Simulation summary

Compound & Functional & Remark & Activation energy from the adsorbed reactant [eV] \\
\hline
reaction Al(C2H5)(EtCp)* → Al(C2H5)* + (EtCp)* on Al-terminated Ni2Al3(10-11) & optB88-vdW//rev-vdW-DF2 & the same calculation in rev-vdW-DF2 missed its lab check; an adsorbate's ring lies on the surface, and has nearly left its metal; the saddle has no imaginary mode on a rigid slab; the barrier may be too low, as DFT didn't follow the whole path & 0.01 \\